- single chromium adatom on suspended monolayer WS2 (1H polytype) without defects: r2SCAN+rVV10 (remark: not checked against measurements; assumes that the spin changes freely) barrier to pass through the sheet from where it lands 3.64 eV
- cubic tantalum(IV) carbide in Fm-3m, tantalum vacancy diffusion, self-diffusion, rich limits set by the pure elements or spontaneous vacancies, ignoring other compounds: optB86b-vdW on r2SCAN geometries (remark: the same calculation in r2SCAN missed its lab check; diffusion in real samples may be far faster) activation energy of diffusion with equilibrium vacancies (Ta-rich) 8.58 eV, activation energy of diffusion with equilibrium vacancies (C-rich) 7.98 eV
- HF adsorbed on clean Ge(100)-p(2×2) with tilted dimers, 0.8 molecules nm⁻², removal of one surface atom as GeF(g), 1.28 nm² cell: r2SCAN+rVV10 (remark: not checked against measurements; an upper bound) removal energy (at the easiest site found, with any ligands taken from the surface) 4.61 eV
- bare Cu(111), reaction HfCp(NMe2)3 → C11H22HfN3* + H* (by C-H scission; HfCp(NMe2)3 = (cyclopentadienyl)tris(dimethylamido)hafnium) at a full inhibitor layer of acetic acid (bound by AcOH → C2H3O2* + ½ H2; 6.7 per nm²), less one molecule per cell,, 1.48 nm² cell: r2SCAN+rVV10 (remark: not checked against measurements; an unconfirmed saddle) transition-state energy (relative to the separated reactants) 0.45 eV, activation barrier (from the adsorbed state) 1.21 eV, shift of the transition-state energy by the inhibitor (inhibited less uninhibited surface, each at its best site) 1.10 eV